| Crystal | Symmetry | Functional | Fermi-level DOS projected onto Pd 4d orbitals (per eV per Pd atom) | Fermi-level DOS projected onto Cu 3d orbitals (per eV per Cu atom) | Fermi-level DOS projected onto Al 3p orbitals (per eV per Al atom) |
|---|---|---|---|---|---|
| Pd2CuAl | P4/mmm, No. 123 | r2SCAN meta-GGA | 0.18 | 0.093 | 0.29 |